Computed values

According to r2SCAN, HfVSi (Pnma) has a density of states at the Fermi level of 0.58 per eV per atom.
At the r2SCAN level, Ta4CP2 (P-62m) shows a density of states at the Fermi level of 0.48 per eV per atom.